First-principles data

Zr2Ge2TeO (P4mm), at 2.5 GPa
functional: DFT (PBE)
volume: 18 Å³ per atom